{"compound": "CH3SiNO", "space_group": "Pnma", "method": "PBEsol+D3(BJ)", "theoretical energy gap [eV]": 4.86}
{"compound": "Sn9CuAg2", "space_group": "C2/m", "method": "WC", "theoretical energy gap [eV]": 0.00}
{"compound": "NpCuSbO", "space_group": "P4/nmm", "system": "+1.8% shear strain between [110] and [001]", "method": "DFT-HSE06", "theoretical energy gap [eV]": 0.00}
{"compound": "SrKAs", "space_group": "P4/nmm", "method": "DFT-r2SCAN", "theoretical energy gap [eV]": 1.32}
{"compound": "GaPdRhTi", "space_group": "F-43m", "method": "revTPSS", "theoretical energy gap [eV]": 0.00}
{"compound": "TiMn2ZnO6", "space_group": "R3", "method": "DFT-HSE06", "theoretical energy gap [eV]": 2.64}
{"compound": "Ni5CoS8", "space_group": "F-43m", "method": "DFT-HSE06", "theoretical energy gap [eV]": 0.00}
{"compound": "Zn2PbSe4", "space_group": "I-4", "method": "evGW@r²SCAN", "theoretical energy gap [eV]": 0.88}
{"compound": "Al6GaNAs6", "space_group": "Cm", "method": "B1WC", "theoretical energy gap [eV]": 1.13}
{"compound": "Mg4SSe2Te", "space_group": "C222", "method": "TASK", "theoretical energy gap [eV]": 4.34}
{"compound": "YSeF", "space_group": "P63/mmc", "system": "on the lattice of YSF", "method": "MS2", "theoretical energy gap [eV]": 2.34}
{"compound": "Cu2ZnSnS4", "space_group": "I-4", "system": "-1.2% uniaxial strain along [110]", "method": "DFT-HSE06", "theoretical energy gap [eV]": 1.51}